Formula & Case & Method & Remark & Result \\
\hline
decomposition of surface-bound CH$_2$CH(CH$_2$)O to surface-bound CH$_2$CH(CH)O and hydrogen adatom on Rh(100) & - & harmonic transition-state theory on r2SCAN+rVV10//rev-vdW-DF2 & the same calculation in rev-vdW-DF2 missed its lab check on barriers & 200 °C forward rate constant, log10(k/s⁻¹) 7.4; 300 °C forward rate constant, log10(k/s⁻¹) 8.4; 400 °C forward rate constant, log10(k/s⁻¹) 9.1; log10 of the site-normalized backward rate constant in s⁻¹ at unit coverages, 300 °C 7.5 \\
decomposition of SiF$_2$* into SiF* and F* over Si/Ti-terminated TiSi$_2$(131) in the C54 phase (lattice constants ordered a < b < c) & - & harmonic transition-state theory on r2SCAN+rVV10//rev-vdW-DF2 & the same calculation in rev-vdW-DF2 missed its lab check on barriers & 200 °C forward rate constant, log10(k/s⁻¹) 11.9; 300 °C forward rate constant, log10(k/s⁻¹) 12.0; 400 °C forward rate constant, log10(k/s⁻¹) 12.1; log10 of the site-normalized backward rate constant in s⁻¹ at unit coverages, 300 °C 9.0; log10 of the reaction probability per incident gas molecule at 300 °C 0.0 \\
reaction Mo((CH3)3CN)2(N(CH3)2)2* → Mo(CH3C(CH2)(CH3)N)((CH3)3CN)(N(CH3)2)2* + H* on Si-terminated tetragonal MoSi2(112) precovered with 4.8 Cl per nm² & slab cell with a surface area of 1.65 nm² & harmonic transition-state theory on RPBE//rev-vdW-DF2 & the surface itself rearranges; the layer rearranges into a higher form than its reference, and a lower one may exist; may be too fast, as any rise to the separated fragments isn't counted; the reactant is unbound in this method, so this means little & 200 °C forward rate constant, log10(k/s⁻¹) -11.8; 300 °C forward rate constant, log10(k/s⁻¹) -7.4; 400 °C forward rate constant, log10(k/s⁻¹) -4.4 \\
reaction Al(C2H5)2(acac)* → Al(C2H5)(acac)* + C2H5* on Al/Cu-terminated θ-CuAl2(101) & acac: acetylacetonate & harmonic transition-state theory on rev-vdW-DF2 & this method missed its lab check on barriers; the saddle has no imaginary mode on a rigid slab; the surface itself rearranges; the barrier may be too low, as DFT didn't follow the whole path; the barrier may be far too high, as the path may not begin at the reactant's lowest pose & 200 °C forward rate constant, log10(k/s⁻¹) 1.7; 300 °C forward rate constant, log10(k/s⁻¹) 3.5; 400 °C forward rate constant, log10(k/s⁻¹) 4.8; log10 of the site-normalized backward rate constant in s⁻¹ at unit coverages, 300 °C -1.8; log10 of the reaction probability per incident gas molecule at 300 °C -6.2 \\